First-principles data

ωB97M-V//ωB97X-D3(BJ) gives the gas-phase protolysis Ir(MeCp)(cod) + HCOOH → Ir(HCOO)(cod) + MeCpH (MeCpH: 1-methylcyclopentadiene, cod: 1,5-cyclooctadiene) a quantum tunnelling correction factor at 100 °C from the Eckart model for the highest transition state of 4, a quantum tunnelling correction factor at 200 °C from the Eckart model for the highest transition state of 2.4, a quantum tunnelling correction factor at 300 °C from the Eckart model for the highest transition state of 1.8 and a quantum tunnelling correction factor at 400 °C from the Eckart model for the highest transition state of 1.5.

ωB97M-V//ωB97X-D3(BJ) gives the protolytic elimination of CH4 from AlH(CH3)2 + N2H4 to form AlH(NH2NH)(CH3) in the gas phase a quantum tunnelling correction factor at 100 °C from the Eckart model for the highest transition state of 3.7, a quantum tunnelling correction factor at 200 °C from the Eckart model for the highest transition state of 2.3, a quantum tunnelling correction factor at 300 °C from the Eckart model for the highest transition state of 1.8 and a quantum tunnelling correction factor at 400 °C from the Eckart model for the highest transition state of 1.5.

ωB97M-V//ωB97X-D3(BJ) gives the gas-phase ligand exchange Ru(C2H5)Cp(CO)2 + AlH3 → RuHCp(CO)2 + AlH2(C2H5) a quantum tunnelling correction factor at 100 °C from the Eckart model for the highest transition state of 1.1, a quantum tunnelling correction factor at 200 °C from the Eckart model for the highest transition state of 1.1, a quantum tunnelling correction factor at 300 °C from the Eckart model for the highest transition state of 1.1 and a quantum tunnelling correction factor at 400 °C from the Eckart model for the highest transition state of 1.

ωB97M-V//ωB97X-D3(BJ) gives the gas-phase formation of HfClF3 and SiH2ClF from HfF4 and SiH2Cl2 via ligand exchange a quantum tunnelling correction factor at 100 °C from the Eckart model for the highest transition state of 1, a quantum tunnelling correction factor at 200 °C from the Eckart model for the highest transition state of 1, a quantum tunnelling correction factor at 300 °C from the Eckart model for the highest transition state of 1 and a quantum tunnelling correction factor at 400 °C from the Eckart model for the highest transition state of 1.

ωB97M-V//ωB97X-D3(BJ) predicts that the gas-phase silylation SiHCl3 + SiH4 → SiH3SiCl3 + H2 has a quantum tunnelling correction factor at 100 °C from the Eckart model for the highest transition state of 6, a quantum tunnelling correction factor at 200 °C from the Eckart model for the highest transition state of 2.6, a quantum tunnelling correction factor at 300 °C from the Eckart model for the highest transition state of 1.8 and a quantum tunnelling correction factor at 400 °C from the Eckart model for the highest transition state of 1.5.

ωB97M-V//ωB97X-D3(BJ) gives the gas-phase reaction Ru(cyclo[CHCHCHCHN])(EtCp) + Si(OH)(NH2)3 → Ru(OSi(NH2)3)(EtCp) + cyclo[CHCHCHCHNH] (second reactant: a molecular model of a silanol on nitride; surface modeled: silicon nitride) (remark: another of the model's groups binds in the highest saddle, which may lie too low) a quantum tunnelling correction factor at 100 °C from the Eckart model for the highest transition state of 1, a quantum tunnelling correction factor at 200 °C from the Eckart model for the highest transition state of 1, a quantum tunnelling correction factor at 300 °C from the Eckart model for the highest transition state of 1 and a quantum tunnelling correction factor at 400 °C from the Eckart model for the highest transition state of 1.

ωB97M-V//ωB97X-D3(BJ) predicts that the gas-phase silylation MoH2Cp2 + SiH4 → MoH(SiH3)Cp2 + H2 has a quantum tunnelling correction factor at 100 °C from the Eckart model for the highest transition state of 2.2, a quantum tunnelling correction factor at 200 °C from the Eckart model for the highest transition state of 1.6, a quantum tunnelling correction factor at 300 °C from the Eckart model for the highest transition state of 1.4 and a quantum tunnelling correction factor at 400 °C from the Eckart model for the highest transition state of 1.2.

ωB97M-V//ωB97X-D3(BJ) gives the gas-phase protolysis Rh(CH2CHCHCH2)Cp + N2H4 → Rh(CH2CHCHCH2)(NH2NH) + CpH a quantum tunnelling correction factor at 100 °C from the Eckart model for the highest transition state of 1.1, a quantum tunnelling correction factor at 200 °C from the Eckart model for the highest transition state of 1.1, a quantum tunnelling correction factor at 300 °C from the Eckart model for the highest transition state of 1 and a quantum tunnelling correction factor at 400 °C from the Eckart model for the highest transition state of 0.99.

ωB97M-V//ωB97X-D3(BJ) predicts that the gas-phase reaction Si(CH3)3(NHSi(CH3)3) + C6H5OH → Si(CH3)3(OC6H5) + Si(CH3)3(NH2) (second reactant: a molecular model of a phenolic hydroxyl; surface modeled: an oxidised carbon mask, or a resist) has a quantum tunnelling correction factor at 100 °C from the Eckart model for the highest transition state of 1, a quantum tunnelling correction factor at 200 °C from the Eckart model for the highest transition state of 1, a quantum tunnelling correction factor at 300 °C from the Eckart model for the highest transition state of 1 and a quantum tunnelling correction factor at 400 °C from the Eckart model for the highest transition state of 1.

ωB97M-V//ωB97X-D3(BJ) predicts that the gas-phase addition of HCHO to MoO2I2 to form Mo(HCOO)(OH)I2 has an Eckart tunneling correction factor for the highest transition state on the singlet pathway at 100 °C of 26, an Eckart tunneling correction factor for the highest transition state on the singlet pathway at 200 °C of 4.4, an Eckart tunneling correction factor for the highest transition state on the singlet pathway at 300 °C of 2.5 and an Eckart tunneling correction factor for the highest transition state on the singlet pathway at 400 °C of 1.9.

ωB97M-V//ωB97X-D3(BJ) predicts that the gas-phase reaction HfCl4 + Si(OCH3)(OSiH3)3 → Hf(OSi(OSiH3)3)Cl3 + CH3Cl (second reactant: a molecular model of a methoxy group; surface modeled: silica) (remark: another of the model's groups binds in the highest saddle, which may lie too low) has a quantum tunnelling correction factor at 100 °C from the Eckart model for the highest transition state of 1.2, a quantum tunnelling correction factor at 200 °C from the Eckart model for the highest transition state of 1.1, a quantum tunnelling correction factor at 300 °C from the Eckart model for the highest transition state of 1.1 and a quantum tunnelling correction factor at 400 °C from the Eckart model for the highest transition state of 1.1.

ωB97M-V//ωB97X-D3(BJ) predicts that the gas-phase abstraction Ru(cymene)(tmm) + OH → Ru(cyclo[C(CH(CH2)(CH3))CHCHC(CH3)CHCH])(tmm) + H2O (cymene: p-cymene, tmm: trimethylenemethane) has a quantum tunnelling correction factor at 100 °C from the Eckart model for the highest transition state of 1, a quantum tunnelling correction factor at 200 °C from the Eckart model for the highest transition state of 1, a quantum tunnelling correction factor at 300 °C from the Eckart model for the highest transition state of 1 and a quantum tunnelling correction factor at 400 °C from the Eckart model for the highest transition state of 1.

ωB97M-V//ωB97X-D3(BJ) gives the reaction Nb(CH3)3Cl2(g) + Si2H6(g) → Nb(SiH3)(CH3)3Cl(g) + SiH3Cl(g) a quantum tunnelling correction factor at 100 °C from the Eckart model for the highest transition state of 1, a quantum tunnelling correction factor at 200 °C from the Eckart model for the highest transition state of 1, a quantum tunnelling correction factor at 300 °C from the Eckart model for the highest transition state of 1 and a quantum tunnelling correction factor at 400 °C from the Eckart model for the highest transition state of 1.

ωB97M-V//ωB97X-D3(BJ) gives the gas-phase silylation Pt(CH3)3Cp + SiH4 → Pt(SiH3)(CH3)3 + CpH a quantum tunnelling correction factor at 100 °C from the Eckart model for the highest transition state of 2.6, a quantum tunnelling correction factor at 200 °C from the Eckart model for the highest transition state of 1.7, a quantum tunnelling correction factor at 300 °C from the Eckart model for the highest transition state of 1.4 and a quantum tunnelling correction factor at 400 °C from the Eckart model for the highest transition state of 1.3.

ωB97M-V//ωB97X-D3(BJ) gives the gas-phase abstraction Cu(iPr-amd) + CH3 → Cu(CH3CH(CH3)NC(CH2)NCH(CH3)CH3) + CH4 (iPr-amd: N,N'-diisopropylacetamidinate) a quantum tunnelling correction factor at 100 °C from the Eckart model for the highest transition state of 9.8, a quantum tunnelling correction factor at 200 °C from the Eckart model for the highest transition state of 3.8, a quantum tunnelling correction factor at 300 °C from the Eckart model for the highest transition state of 2.4 and a quantum tunnelling correction factor at 400 °C from the Eckart model for the highest transition state of 1.9.

ωB97M-V//ωB97X-D3(BJ) gives the gas-phase oxidative addition Ir(Me-amd)(CO)2 + H2 → IrH2(Me-amd)(CO)2 (Me-amd: N,N'-dimethylacetamidinate) a quantum tunnelling correction factor at 100 °C from the Eckart model for the highest transition state of 1, a quantum tunnelling correction factor at 200 °C from the Eckart model for the highest transition state of 1, a quantum tunnelling correction factor at 300 °C from the Eckart model for the highest transition state of 1 and a quantum tunnelling correction factor at 400 °C from the Eckart model for the highest transition state of 1.